Calculated properties

Within r2SCAN, Ni₂IrZn₃ (No. 164) is found to have a Bader partial charge averaged over Ni sites of -0.11 e, a Bader partial charge averaged over Ir sites of -0.95 e and a Bader partial charge averaged over Zn sites of 0.39 e.

Within r2SCAN, LiGdCr₂O₈ (No. 119) is found to have a Bader partial charge averaged over Li sites of 0.94 e, a Bader partial charge averaged over Gd sites of 2.26 e, a Bader partial charge averaged over Cr sites of 2.20 e and a Bader partial charge averaged over O sites of -0.95 e.

Zr2FeIr (P4/mmm) was studied in r2SCAN, where its Bader partial charge averaged over Zr sites equals 1.48 e, its Bader partial charge averaged over Fe sites equals -1.17 e and its Bader partial charge averaged over Ir sites equals -1.79 e.

Within r2SCAN, Ca₂BiF (No. 129) is found to have a Bader partial charge averaged over Ca sites of 1.47 e, a Bader partial charge averaged over Bi sites of -2.01 e and a Bader partial charge averaged over F sites of -0.93 e.